PBEsol ΔSCF on r2SCAN+rVV10 geometries run on clean InP(110) surface, surface In atom (bonded to 3 P, and to N of the adsorbate; 0.4 Å below the adsorbate-free surface's top heavy atom) beside the adsorbed product of the step Ti(NMe2)4 → Ti(NMe2)3* + NMe2*, at a coverage of 0.68/nm² (remark: its lab check passed, but had no case like this; its calibration, in a metal, may not carry over; the product may have lower forms) finished: core-level In 3d5/2 binding energy (from the vacuum level of the adsorbate-free surface, calibrated to one measured line) = 449.08 eV
r2SCAN ΔSCF on r2SCAN+rVV10 geometries run on clean bixbyite In₂O₃(111) surface, surface In atom (bonded to 5 O, and to F of the adsorbate; 0.9 Å below the adsorbate-free surface's top heavy atom; one of 2 alike) beside reacted SiF4 (split into F3Si (on O) and F (on In)), at a coverage of 0.56/nm² (remark: its lab check passed, but had no case like this; its calibration, in a metal, may not carry over; other products may be lower) finished: core-level In 3d5/2 binding energy (from the vacuum level of the adsorbate-free surface, calibrated to one measured line) = 449.67 eV
r2SCAN ΔSCF on r2SCAN+rVV10 geometries run on OH-terminated bixbyite Y₂O₃(111) with a bridging OH density of 3.1 nm⁻², In atom (in C2H6In; bonded to 2 C, and to 2 O of the surface) of the adsorbed product of the step O-H* + InMe3 → O-InMe2* + CH4, at a coverage of 0.52/nm² (remark: its lab check passed, but had no case like this; its calibration, in a metal, may not carry over; the product may have lower forms) finished: core-level In 3d5/2 binding energy (from the vacuum level of the adsorbate-free surface, calibrated to one measured line) = 448.40 eV
HSE06 ΔSCF on r2SCAN+rVV10 geometries run on clean InAs(110) surface, surface In atom (bonded to 3 As, and to N of the adsorbate; 0.2 Å below the adsorbate-free surface's top heavy atom) beside the adsorbed product of the step SiMe3(NMe2) → SiMe3* + NMe2*, at a coverage of 0.64/nm² (remark: its lab check passed, but had no case like this; its calibration, in a metal, may not carry over; the product may have lower forms) finished: core-level In 3d5/2 binding energy (from the vacuum level of the adsorbate-free surface, calibrated to one measured line) = 448.62 eV